Crystal	Case	Method	Remark	Result
otherwise H-covered Si(001)-2×1	reaction Si4H10(g) → Si2H5* + Si2H5* (dissociative adsorption) at the two atoms of one dimer (bare Si and bare Si), 2.36 nm² cell	RPBE//r²SCAN+rVV10	r2SCAN+rVV10 missed its lab check on barriers; a lower path may exist	transition-state energy relative to the adsorbed state 0.52 eV; ΔE‡ measured from the infinitely separated reactants 0.86 eV; overall reaction barrier, maximum energy rise from any state to a subsequent state 0.86 eV
hydroxylated α-Al2O3(1-102), with 4.1 terminal OH and 4.1 bridging OH per nm²	etch step *Al + *OH + HF(g) → *Al-F + H2O(g) (HF turning OH into H2O), 1.22 nm² cell	r²SCAN+rVV10	not checked against measurements; no saddle was found	forward barrier from the starting geometry of the path 0.00 eV
α-cristobalite SiO$_2$(101) surface with 4.9 single silanol groups/nm²	reaction O-GaEt2* + H2O2 → O-GaEt(OEt)* + H2O (oxidant's insertion; following O-H* + GaEt3 → O-GaEt2* + C2H6; the grafted Ga is bonded to one O and one OH of the surface), slab area 1.63 nm² per cell	HSE06-D3(BJ)//r²SCAN+rVV10 with a ωB97M-V cluster correction	not checked against measurements; a higher saddle may lie on the way; the saddle covers only a later part of the step	forward activation energy E$_a$ (from the initial state) 0.86 eV; energy of the activated complex with the isolated reactants taken as zero -3.63 eV; overall barrier height including desorption, max(E$_j$ − E$_i$) over all states i and later states j 0.86 eV
β-Si3N4(0001) with 6.0 NH2 and 6.0 NH per nm²	etch step (*N)2(*NH)Hf(NH2) + HF(g) → (*N)2(*NH)HfF + NH3(g) (HF replacing NH2; Hf in place of the reacting Si atom; the site also has a dative bond to *NH), 1.50 nm² cell	HSE06-D3(BJ)//r²SCAN+rVV10 with a ωB97M-V cluster correction	r2SCAN+rVV10 missed its lab check on barriers; a higher saddle may lie on the way; the saddle covers only a later part of the step; the saddle may be that of another motion	forward barrier from the starting geometry of the path 0.27 eV; transition-state energy minus the sum of the isolated reactant energies -1.55 eV; maximum energy increase from any state to any later state along the reaction path, counting desorption 0.48 eV
amorphous TeO2	reaction Te-O + NH3 → Te-NH2 + H-O of one molecule with one Te-O bond, at one 2.12 Å bond picked for a low product, with the attacked Te bonded to 4 O, and the leaving O to 2 Te at an angle of 141° to the bond	rev-vdW-DF2 on r²SCAN+rVV10 geometries	barely checked against measurements; a learned potential made the glass; other bonds change too; probably about 0.2 eV too low, to judge by coupled cluster on molecules; the highest of 2 saddles	ΔE‡ relative to the molecule's lowest minimum beside the bond 0.10 eV
hydrogen-passivated (2×1) reconstruction of the germanium (001) surface, outside the reaction site	reaction CH3* + H* → CH4(g) (recombinative desorption) at neighbouring atoms of two dimers in one row (Ge-CH3 and Ge-H), periodic surface cell, 2.56 nm²	rev-vdW-DF2//r²SCAN+rVV10	r2SCAN+rVV10 missed its lab check on barriers	barrier height 2.22 eV; reverse barrier height with respect to the products in their adsorbed state 1.48 eV
InN(0001) 2×2 (N adatoms, H-covered)	reaction SiH4(g) + H* → SiH3* + H2(g) (exchange with a surface group; the molecule's Si atom gives one of its own H atoms to the leaving group, and takes the surface's) at a surface N adatom, periodic surface cell, 1.30 nm²	RPBE//r²SCAN+rVV10	not checked against measurements; a higher saddle may lie on the way	ΔE‡ (from an intermediate) 3.26 eV; ΔE‡ measured from the infinitely separated reactants 2.43 eV; reverse barrier height with respect to the products in their adsorbed state 2.30 eV
bare InP(110)	etch step CHF3(g) → CHF2 (on 1 P) + F (on 1 In) (CHF3 breaking its C-F bond), 1.47 nm² cell	r²SCAN+rVV10	not checked against measurements	ΔE‡ relative to the adsorbed state 1.21 eV; relative energy of the transition state, with the separated reactants as zero 0.85 eV; reverse activation energy 1.67 eV; overall activation energy, taken as the largest climb from any state to a later one 1.21 eV
Si0.5Ge0.5(100)-(2×1), with one H on each dimer atom	etch step (*Ge)(*Si)(*SiH)GeH + HF(g) → (*Si)(*SiH)GeHF + *GeH (HF breaking the Ge-Ge back bond), at the Ge that starts bonded to H at 1.54, Si at 2.40, Si at 2.46 and Ge at 2.44 Å, whose 2.44 Å bond breaks, 1.22 nm² cell	rev-vdW-DF2//r²SCAN+rVV10	r2SCAN+rVV10 missed its lab check on barriers; one random arrangement of the alloy	intrinsic activation barrier (referenced to the adsorbed reactants) 1.64 eV; transition-state energy minus the sum of the isolated reactant energies 1.44 eV; reverse activation energy 0.95 eV
otherwise clean GaAs(111)B-2×2	reaction C2H5* → H* + C2H4(g) (β-hydride elimination; the group's β H atom goes to a surface As atom that is bonded to its site) at two atoms of one trimer (As-C2H5 and bare As), periodic surface cell, 1.66 nm²	r²SCAN+rVV10	not checked against measurements; a higher saddle may lie on the way; other bonds change too; the forward barrier counts from a state in which a bond has already changed; the saddle covers only part of the step; the surface rearranged as it relaxed	forward barrier from the beginning of the reaction path 1.71 eV; reverse barrier height with respect to the products in their adsorbed state 0.56 eV
H-terminated Ge(001)-(2×1)	reaction SnCl2(g) + H* → SnHCl2* (insertion in a surface bond) at a surface Sn atom next to Ge, periodic surface cell, 2.56 nm²	HSE06-D3(BJ)//r²SCAN+rVV10	not checked against measurements	transition-state energy relative to the adsorbed state 1.25 eV; ΔE‡ measured from the infinitely separated reactants 0.26 eV; reverse activation energy 1.30 eV; overall reaction barrier, maximum energy rise from any state to a subsequent state 1.25 eV
LaF$_3$(0001)	ligand transfer F* + BF2Cl → Cl* + BF3, which hands Cl to a top La atom (originally bonded to 9 F), 1.33 nm^2 surface supercell	RPBE//r²SCAN+rVV10	r2SCAN+rVV10 missed its lab check on barriers; a higher saddle may lie on the way; a lower path may exist	ΔE‡ relative to the adsorbed state 0.14 eV; relative energy of the transition state, with the separated reactants as zero -0.18 eV; energy barrier of the back reaction from the adsorbed products 0.20 eV
hydroxylated wurtzite ZnO(0001), with 5.6 bridging OH per nm²	reaction O-Ga(NMe2)2* + H2O → O-Ga(NMe2)(OH)* + HNMe2 (co-reactant's ligand exchange; following O-H* + Ga(NMe2)3 → O-Ga(NMe2)2* + HNMe2; the grafted Ga is bonded to one O and one OH of the surface), 1.08 nm² cell	rev-vdW-DF2//r²SCAN+rVV10	r2SCAN+rVV10 missed its lab check on barriers; a higher saddle may lie on the way; a lower path may exist; the barrier may be largely the molecule's release from another site; the polar slab has an unscreened field	transition-state energy relative to the adsorbed state 1.16 eV; ΔE‡ measured from the infinitely separated reactants -0.05 eV; reverse barrier height with respect to the products in their adsorbed state 0.49 eV
Si-rich a-SiN:H with 13 at.% H (Si$_{52}$N$_{56}$H$_{16}$ model)	reaction Si-Si + HCl → Si-Cl + H-Si of one molecule with one Si-Si bond, at the bond with the most stable TS found	r²SCAN on r²SCAN+rVV10 geometries	barely checked against measurements; the glass is a bond-switching model; probably about 0.2 eV too low, to judge by coupled cluster on molecules; the molecule may have easier ways to react; the attacked bond doesn't fully break; a higher saddle may lie on the way	ΔE‡ relative to the molecule's lowest minimum beside the bond 1.24 eV
clean NiO(100) surface	ligand transfer O* + SOCl2 → O-SOCl* + Cl*, which hands Cl to a top Ni atom (originally bonded to 5 O), 1.38 nm^2 surface supercell	HSE06-D3(BJ)//r²SCAN+rVV10	not checked against measurements; a higher saddle may lie on the way; a surface atom is also pulled from its site; the saddle covers only a later part of the step; the saddle may be that of another motion	ΔE‡ relative to the adsorbed state 0.83 eV
bare Ag(111)	reaction NH3 → NH2* + H* (dissociative adsorption), 1.15 nm² cell	RPBE//r²SCAN+rVV10	r2SCAN+rVV10 missed its lab check on barriers	transition-state energy relative to the adsorbed state 2.36 eV; ΔE‡ measured from the infinitely separated reactants 2.28 eV; reverse activation energy 0.66 eV